crystal, symmetry, system, theory, remark, result
substitutional C on the Si sublattice at the B20 CoSi(001)/bcc Ta(110) coincidence interface, -, "substituting for Si on the interface plane, one solute atom per 1.15 nm², matched at 6:15 surface cells, rotated by 1°, Ta strained by 2.7% and -3.2%", r2SCAN, "not checked against measurements; an idealized interface, with no sites tried inside the Ta; r2SCAN probably overstates its magnetism; a lower structure may exist; a lower, rearranged form isn't counted; may not be fully relaxed; the host has moments that may be an artifact; the interface was relaxed in a higher electronic state; the solute relaxes over 1 Å off that site", "solute segregation energy, referenced to a substitutional site in bulk CoSi (negative values favour segregation) -2.35 eV"
ZnInGaO4, R3m, "Be at the In position, 1×10²⁰ cm⁻³ of off-center beryllium in the -1 charge state, ordered host model, no scattering by free electrons or holes", PBEsol (partly with r2SCAN force constants) + T-matrix and Boltzmann transport, "the same calculation in r2SCAN missed its lab check on dopants that give free carriers; the defect's scattering is probably a little low; the real, disordered material conducts heat much less well", average rate of phonon scattering by defects at 1 THz 0.61 ns⁻¹; average rate of phonon scattering by defects at 1.5 THz 3.1 ns⁻¹
"Sc/H co-doped Hf0.5Zr0.5O2 (antipolar o-phase, Pbca, 6.25% Sc on cation sites, 3.12% H on anion sites)", -, "zero pressure, one Hf15Zr15Sc2O62H2 SQS", PBEsol, not checked against measurements, "min(apc, bpc, cpc) 5.003 angstrom; intermediate pseudocubic lattice parameter 5.061 angstrom; length of the longest pseudocubic cell edge 5.223 angstrom"
GaN, -, "vacancy-In pair (V(Ga)–In(Ga)), spin state with total moment 2 μB for defect charge +1 and 3 μB for defect charge 0", HISS, the same atoms are lower as another defect; may be a broken-symmetry spin state; the spin is unsure; this method missed its lab check, trap level Et − Ev (0/+1) 1.23 eV; trap depth Ec − Et (0/+1) 2.83 eV
the reaction Ti(CH3CH(CH3)O)3(CH3C(CH3)O)* → Ti(CH3CH(CH3)O)3* + CH3C(CH3)O* on Si/Ti-terminated C54-TiSi2(131) (axes a < b < c), -, -, harmonic transition-state theory on r2SCAN+rVV10//rev-vdW-DF2, the same calculation in rev-vdW-DF2 missed its lab check on barriers, "log10 of the forward rate constant in s⁻¹ at 200 °C 4.6; log10 of the forward rate constant in s⁻¹ at 300 °C 6.1; log10 of the forward rate constant in s⁻¹ at 400 °C 7.2; lg(k_rev/s⁻¹) at 300 °C, site-normalised, unit coverages -5.9"
"SnO2(110) (rutile, fluorinated, F coverage 9.3 nm⁻²)", -, "reaction Sn(SCH3)2* + F* + CH3SH(g) → Sn(SCH3)3* + HF(g) at a top Sn atom (originally bonded to 5 O and 1 F), 1.29 nm² surface cell", rev-vdW-DF2//r2SCAN+rVV10, not checked against measurements; a state may be metastable; sensitive to the slab's thickness, ΔE of ligand uptake -0.51 eV
an N vacancy near the interface of amorphous Al2O3 on amorphous Si3N4, -, "4.1 Å into the amorphous Si3N4 from interface 2, at a site bonded to 2 Si", HISS, one site in one model; shallow levels aren't counted; its rebonding leaves an atom further out short of a bond, preferred charge state for a Fermi level at the valence band top of amorphous Si3N4 3 e; equilibrium charge state at EF = EC in a-Si3N4 -1 e
"Cu-substituted CdTe (F-43m, 3.12% Cu occupancy on the Cd site, 4.5×10²⁰ cm⁻³)", -, "regular array of uncharged dopant atoms, r2SCAN+rVV10-optimized cell of the undoped host, spin-orbit effects omitted", LAK on r2SCAN geometries, not checked against measurements, ΔEV on doping (host-core aligned) 0.136 eV; valence-band-edge spectral weight after doping 83 %; Cu character of the VBM 15 %; minority-minus-majority spin splitting of the valence band maximum (VBM) 0.013 eV; EC(doped) − EC(undoped) with the host cores aligned 0.021 eV; spectral weight retained by the conduction band edge 100 %